Simulation summary

Compound & Space group & Case & Theory & Calculated widest DOS gap near the Fermi level E$_{F}$ [eV] & Calculated occupied-unoccupied gap [eV] \\
\hline
MgCd3Se2Te2 & P3m1 & As substituting for Se (site 1 of 4), 1 in 12 & WC & 0.472 & 0.000 \\